| compound | space group | theory | result |
|---|---|---|---|
| LaY2Pd2 | P4/mbm | r²SCAN | reflectivity at 450 nm 50 %; reflectivity at 550 nm 58 %; reflectivity at 633 nm 61 %; reflectivity at 650 nm 61 % |
| Rb2PaW3O12 | R-3m | r²SCAN | L* 43; CIELAB a* (+ red, − green) 0.00; b* coordinate in CIELAB colour space -7; chroma (C*_ab) 7 |